| Compound | Symmetry | Theory | Remark | Formation energy per atom [eV atom⁻¹] |
|---|---|---|---|---|
| CoNiCu | P3m1 | DFT-PBEsol | doubtful: it includes the strain energy of another functional's geometry | 0.08 |
| Hf3Zr3N4 | Cm | DFT-PBEsol | - | -1.62 |
| NaAg4Sb2 | R-3m | DFT-PBE | - | -0.09 |
| In2NP | P3m1 | AM05 | - | 0.04 |